{"formula": "a single Au adatom on Ag(111) under 1.5% of biaxial compression", "xc": "RPBE", "remark": "the same calculation in r2SCAN+rVV10 missed its lab check on metal adatoms", "adatom binding energy relative to the free atom (negative = bound) [eV]": -2.048}
{"formula": "interstitial carbon close to the interface of SiO2 with the (1-100) face of 4H-SiC", "case": "1.0 Å into the amorphous SiO2 from interface 2, bonded to 1 C + 1 O at charge +2, bonded to 1 C + 1 O + 1 Si at charge -2", "xc": "r2SCAN meta-GGA", "remark": "one site in one model; shallow levels aren't counted; includes a wider rearrangement of the stack; the defect moves or rebonds away from this site", "charge state stable throughout the bandgap of 4H-SiC [e]": 0.00}
{"formula": "AlAs", "case": "Te-vacancy pair (TeAs–VAs), lowest-energy structure taken separately for each charge", "xc": "HSE06 hybrid DFT", "remark": "not checked against measurements", "minimum principal component of the elastic dipole tensor for q = 0 (positive = expansive) [eV]": -11.9, "middle principal value of the elastic dipole tensor Pij at q = 0 (positive = expands the crystal) [eV]": -9.5, "maximum eigenvalue of the elastic dipole tensor Pij for q = 0 (positive = expansive) [eV]": 2.5}
{"formula": "a Ga dangling bond (backed by three As) near the interface of HfO2 on GaAs(110)", "case": "1.0 Å into the GaAs from interface 1, the upper (110) face of GaAs against HfO2, total charge 0, reaction: Ga• + H2O → Ga-OH + H", "xc": "RPBE", "remark": "one path at one site in one model; the released atom ends up bonded, not free; may include a change elsewhere in the stack; not checked against measurements", "activation energy of the reverse reaction [eV]": 1.08}
{"formula": "decomposition of chemisorbed or physisorbed CHNH2 to surface-bound CHNH and H on Al/Ru-terminated RuAl(110)", "xc": "optB88-vdW//rev-vdW-DF2", "remark": "not checked against measurements", "reaction energy with each species adsorbed separately [eV]": -0.67}
{"formula": "splitting of surface-bound NH3 into surface-bound NH2 and one hydrogen adatom on rhodium (111) precovered with methylcyclopentadienyl at an areal density of 1.9 nm⁻²", "case": "cell cross-section 1.57 nm^2", "xc": "optB88-vdW//rev-vdW-DF2", "remark": "not checked against measurements", "reaction energy with each species adsorbed separately [eV]": 0.12}
{"formula": "solution-phase process Si(CH3)3(OSi(OH)3) + HF → Si(OH)(CH3)3 + SiF(OH)3 (solvent: water)", "case": "1 molar in pure water, molecules treated as undissociated, explicit solvent omitted", "xc": "PBE0-D3(BJ)/SMD//B3LYP-D4", "remark": "checked against only a few measurements; the continuum hydrates HF too weakly", "Gibbs free energy of reaction at 25 °C [kJ mol⁻¹]": -26.6}
{"formula": "a-InGaO (In:Ga = 2:1)", "case": "In atom (bonded to 5 O; 3.55 Å from the defect) at an O vacancy (charge 0; the missing O was bonded to 2 In and 1 Ga; nearest metals In at 1.9 Å, In at 2.1 Å, Ga at 2.2 Å, In at 3.6 Å and In at 3.6 Å)", "xc": "HSE06 on r2SCAN geometries", "remark": "such values missed their lab check, which had only other elements; a learned potential made the glass; it may ionize in a larger cell", "¹¹⁵In C_Q [MHz]": 239}
{"formula": "α-cristobalite SiO2(101) surface with 4.9 NH2/nm²", "case": "reaction N-H* + WF6 → N-WF5* + HF (first ligand exchange), slab area 1.63 nm² per cell", "xc": "transition-state theory on HSE06-D3(BJ)//r2SCAN+rVV10", "remark": "r2SCAN+rVV10 missed its lab check on barriers; the products lie above the transition state; the surface is metastable, as it has a lower form", "log10 surface reaction rate constant (s⁻¹, from the adsorbed state, 300 °C)": 6.7, "log10 surface reaction rate constant (s⁻¹, from the adsorbed state, 400 °C)": 7.6}
{"formula": "a-GaZnO (Ga:Zn = 2:1)", "case": "O atom (neighbours Ga at 1.89 Å (which has 4 O), Zn at 1.91 Å (3 O), Ga at 2.03 Å (3 O); 2.69 Å from the defect) at an O vacancy (charge 0; the missing O was bonded to 2 Ga and 1 Zn; nearest metals Ga at 1.5 Å, Ga at 1.7 Å, Zn at 2.6 Å, Zn at 3.2 Å and Ga at 3.6 Å)", "xc": "r2SCAN meta-GGA", "remark": "such values missed their lab check; a learned potential made the glass", "¹⁷O QCC (C_Q) [MHz]": 6.84, "electric field gradient asymmetry parameter": 0.80}
{"formula": "wurtzite ZnO", "sg": "P63mc", "case": "interstitial Mg, charge +2, no free-carrier scattering, 1e20 defects/cm³", "xc": "r2SCAN + T-matrix and Boltzmann transport", "remark": "this method missed its lab check on dopants that give free carriers; the defect's scattering is probably a little low; rough, as an atom is too loosely held to be harmonic", "average defect scattering rate of 1.5 THz phonons from the force-constant difference alone [ns⁻¹]": 5.3, "average defect scattering rate of 2 THz phonons from the force-constant difference alone [ns⁻¹]": 19, "average defect scattering rate of 3 THz phonons from the force-constant difference alone [ns⁻¹]": 93, "average defect scattering rate of 4 THz phonons from the force-constant difference alone [ns⁻¹]": 100}
{"formula": "reduced-density amorphous InGaZnO4 (ρ = 5.24 g cm⁻³)", "case": "In atom (bonded to 6 O; 2.83 Å from the defect) at interstitial H (charge +1; as a hydroxyl; nearest metals Ga at 2.4 Å, Ga at 2.6 Å, In at 2.8 Å, In at 3.1 Å and Zn at 3.3 Å)", "xc": "r2SCAN meta-GGA", "remark": "not checked against measurements; a learned potential made the glass; includes a lasting rearrangement of the glass; without the cell's charged background, about 0.2 eV higher per unit of positive charge; with the core hole its sign may differ", "initial-state In 1s core-level binding energy shift relative to the In average in the defect-free film [eV]": -0.09, "initial-state In 1s core-level shift (CLS) from the same atom's binding energy in the pristine structure [eV]": 0.13}
{"formula": "bare Ir(111)", "case": "C atom (in CO; bonded to O, and to Ir of the surface) of reacted Co(CO)3(NO) (split into C2CoNO3 (on Ir) and CO (on Ir)), coverage 0.98 per nm²", "xc": "r2SCAN on r2SCAN+rVV10 geometries", "remark": "other products may be lower", "initial-state Bader charge of C (no core hole) [e]": 1.01, "Q_Bader of C (final state, incl. core-hole charge) [e]": 0.31, "adsorbate Bader electron gain in the core-hole state (overstates charge transfer)": 1.11}
{"formula": "hydroxylated tetragonal SrTiO3(001) (SrO termination, reconstructed) with Sr-Sr bridging OH and lattice OH, after adsorbing 1.7 HF per nm²", "case": "1.21 nm^2 surface supercell", "xc": "r2SCAN+rVV10", "broken backbonds per supercell": 0}
{"formula": "amorphous mixed oxide of indium, gallium and zinc in the atomic proportions 2:3:1", "case": "Zn atom (bonded to 4 O; 2.16 Å from the defect) at an O vacancy (charge +2; the missing O was bonded to 2 Ga and 1 Zn; nearest metals Zn at 2.2 Å, In at 2.5 Å, Ga at 2.7 Å, Ga at 3.0 Å and Zn at 3.2 Å)", "xc": "r2SCAN meta-GGA", "remark": "not checked against measurements; a learned potential made the glass; without the cell's charged background, about 0.2 eV higher per unit of positive charge; with the core hole its sign may differ", "initial-state Zn 1s core-level binding energy shift relative to the Zn average in the defect-free film [eV]": 0.34, "initial-state Zn 1s core-level shift (CLS) from the same atom's binding energy in the pristine structure [eV]": 0.33}
{"formula": "HMe-amd adsorbed on Ni/Si-terminated NiSi(010) (axes b < a < c)", "case": "HMe-amd: N,N'-dimethylacetamidine", "xc": "r2SCAN+rVV10//rev-vdW-DF2", "remark": "the same calculation in rev-vdW-DF2 missed its lab check on binding energies", "G_ads (harmonic), 10 Pa, 200 °C [eV]": -1.14, "G_ads (harmonic), 10 Pa, 300 °C [eV]": -0.82, "G_ads (harmonic), 10 Pa, 400 °C [eV]": -0.50}
{"formula": "gas-phase reaction GeH4 + CH3SH → GeH3SCH3 + H2", "xc": "ωB97X-D3(BJ)", "r(Ge–S) for the bond formed in the first product [Å]": 2.20, "Mayer bond order (MBO) of the newly formed Ge–S bond in the first product": 1.05, "Hirshfeld partial charge on the Ge atom of the first product [e]": 0.27, "length of the hydrogen–hydrogen bond formed in the second reaction product [Å]": 0.76, "H–H Mayer bond order (newly formed bond, second product)": 1.00}
{"formula": "clean (10-10) surface of InN", "case": "neutral Zn atom on In's site, periodic surface cell, 1.61 nm²", "xc": "r2SCAN+rVV10", "mean bond distance from Zn in the top atomic layer to neighbouring host atoms [Å]": 1.95, "mean Zn–host bond distance with Zn in the 2nd atomic layer [Å]": 2.02, "average Zn–host bond length for Zn in the third atomic layer [Å]": 2.06, "average zinc–host bond distance in the fourth atomic layer [Å]": 2.05, "d_avg of the Zn–host bonds with Zn in atomic layer 6 [Å]": 2.06}
{"formula": "bare, unpassivated (10-10) AlN", "case": "I atom (in H2ISi; bonded to Si, and to Al of the surface) of reacted SiH2I2 (split into H2ISi (on Al and N) and I (on Al)), adsorbate coverage of 1.08 per nm²", "xc": "r2SCAN ΔSCF on r2SCAN+rVV10 geometries", "remark": "its lab check passed, but had no case like this; other products may be lower", "I 3d5/2 binding energy (referenced to the vacuum level of the adsorbate-free surface, calibrated to one measured line) [eV]": 625.31}
{"formula": "Si0.5Ge0.5(100)-(2×1), with one Cl on each dimer atom", "case": "etch step (*Si)GeCl3 → *SiCl + GeCl2(g) (GeCl2 leaving; once the site has reacted with 2 Cl2), at a site where one Ge atom starts bonded to Cl at 2.17, Cl at 2.17, Cl at 2.17, Si at 2.52 Å, 1.22 nm² cell", "xc": "HSE06-D3(BJ)//r2SCAN+rVV10", "remark": "r2SCAN+rVV10 missed its lab check on barriers; includes the strain of a crowded layer; one random arrangement of the alloy", "barrier height [eV]": 0.36}
{"formula": "gas-phase dissociative electron attachment e⁻ + Ti(vinyl)(NMe2)3 → Ti(vinyl)(NMe2)2⁻ (rearranged) + NMe2", "xc": "r2SCAN-D4//ωB97X-D3(BJ)", "remark": "not checked against measurements", "0 K thermochemical threshold energy [eV]": 3.08}
{"formula": "Ti5Si3", "sg": "P6_3/mcm", "case": "Ga diffusing interstitially", "xc": "RPBE on r2SCAN geometries", "remark": "not checked against measurements", "diffusion barrier along [001] [eV]": 1.96, "upper bound on the barrier to 3D long-range migration, Em [eV]": 4.39, "highest saddle-point energy along the Ga diffusion path relative to bulk Ga [eV]": 2.48, "relative energy of the true interstitial configuration, referenced to the most stable configuration with the atom on a host site [eV]": 0.23, "direct interstitial hopping barrier (no intermediate substitutional configuration) [eV]": 1.73}
{"formula": "one Cd atom on free-standing single-layer 1T-PtSe2 with one Pt atom removed", "xc": "rev-vdW-DF2 on r2SCAN+rVV10 geometries", "remark": "the same calculation in r2SCAN+rVV10 missed its lab check; may not be converged", "ETS (through-sheet penetration, free atom = 0) [eV]": 0.13, "energy at the top of the pass-through path measured from the adatom state on the pristine monolayer [eV]": 0.21}
{"formula": "complex of one nitrogen vacancy and 2 hydrogen atoms near the interface of Si3N4 on the polar surfaces of Al0.25Ga0.75N", "case": "1.2 Å inside a-Si3N4, from interface 1, the metal face (0001) of Al0.25Ga0.75N against Si3N4", "xc": "HISS", "remark": "one site in one model; the defect moves or rebonds away from this site; the same calculation in HSE06 missed its lab check", "ε(+3/+1) − E_VBM, Al0.25Ga0.75N [eV]": 1.86}
{"formula": "Si(100)-(2×1):H,OH with one of each on every dimer and all OH along the same edge of the row", "case": "C atom (in CH2O; bonded to 2 H and O, and to Si of the surface) of reacted HCHO (inserted into a surface Si-Si bond), adsorbate coverage of 0.85 per nm²", "xc": "PBEsol ΔSCF on r2SCAN+rVV10 geometries", "remark": "the surface is metastable, as it has a lower form; other products may be lower", "C 1s binding energy (referenced to the vacuum level of the adsorbate-free surface, calibrated to one measured line) [eV]": 290.16}
{"formula": "three-N-backbonded Si dangling bond plus SH near the interface between Si3N4 and the polar faces of GaN", "case": "1.0 Å into amorphous Si3N4 from interface 2 (N face, (000-1), of GaN)", "xc": "HISS", "remark": "one site in one model; a metastable level in HSE06; a lower structure may be missing; the passivant also bonds to other atoms; the passivant doesn't stay bonded at the defect; the defect moves or rebonds away from this site; the same calculation in HSE06 missed its lab check", "ε(+4/+3) − E_VBM, GaN [eV]": 1.69}
{"formula": "GaAs", "case": "Os-for-Ga substitution (OsGa), charge 0, spin 1/2, about C3v symmetry, nucleus: Ga with 4 As at 2.45 Å, 7.96 Å from the atom with the most spin, mean of 3 alike", "xc": "DD-PBE0 on HSE06 geometries", "remark": "sensitive to the k-mesh; rough, as it's sensitive to the k-mesh; the isotropic part lacks core polarization", "A_iso(⁶⁹Ga) [MHz]": 37.4, "axial hyperfine coupling constant b of ⁶⁹Ga (with A∥ = a + 2b) [MHz]": 1.02}
{"formula": "SiCO glass without hydrogen (carbon content 9 at.%, represented by Si42C10O64)", "case": "reaction Si-C + HBr → Si-Br + H-C of one molecule with one Si-C bond, scissile bond 1.97 Å, one site picked for a low-lying TS, Si reaction center bound to 2 O and 2 C, departing C bound to 4 Si at 84°, 104° and 129° from the scissile bond", "xc": "r2SCAN+rVV10", "remark": "the glass is a bond-switching model", "ZPE correction to the energy of the reactant complex (relative to the isolated molecule and pristine glass) [eV]": 0.05, "transition-state ΔZPE with respect to the free molecule and the bare glass [eV]": 0.00, "ZPE correction to ΔE_rxn (relative to the separated gas molecule and glass) [eV]": 0.15}
{"formula": "Mo((CH3)3CN)2(N(CH3)2)2 adsorbed on Mo(110) precovered with 24.0 B per nm²", "case": "cell cross-section 1.75 nm^2", "xc": "optB88-vdW//rev-vdW-DF2", "remark": "the same calculation in rev-vdW-DF2 missed its lab check on clean surfaces; the search may have missed a lower arrangement of the layer", "change in adsorption energy relative to the clean surface (positive = weaker binding) [eV]": 0.38}
{"formula": "gas-phase TiI4 + GeH2 → Ti(GeH2I)I3 insertion intermediate", "case": "S = 0, new bonds formed and old bonds not yet broken", "xc": "PBE0-D3(BJ)//ωB97X-D3(BJ)", "remark": "not checked against measurements", "ΔH_298 with respect to the isolated reactants [kJ mol⁻¹]": -137.0}
{"formula": "m-HfO2", "case": "Mg-S pair (MgHf–SO), lowest-energy structure taken separately for each charge", "xc": "r2SCAN meta-GGA", "remark": "not checked against measurements", "algebraically smallest eigenvalue of Pij, the elastic dipole tensor, in the -2 charge state with EF at the valence-band edge (positive if the crystal expands) [eV]": 0.9, "median eigenvalue of Pij for q = -2 and EF = Ev (positive = lattice expansion) [eV]": 14.7, "largest elastic dipole eigenvalue at charge -2, Fermi energy at the valence-band maximum (positive if the lattice expands) [eV]": 19.9}
{"formula": "splitting of Ge(SiH3)3-SiH3 (model cluster for SiGe) at its Ge–Si bond by the OH⁻ anion together with the N(CH3)4⁺ cation in aqueous medium", "case": "3 more waters included explicitly, 1 mol dm⁻³ etchant with its components already associated, proceeds directly with no adduct", "xc": "ωB97M-V/C-PCM//B3LYP-D4", "remark": "this method missed its lab check; ωB97M-V's barriers for Ge and SiGe are far above those from measured etch rates", "overall free-energy barrier ΔG‡ (25 °C, largest climb from the reactants or any earlier minimum) [kJ mol⁻¹]": 125.3, "log10 of the per-bond transition state theory rate in s⁻¹ at 25 °C with 1 M preformed etchant complex": -9.2}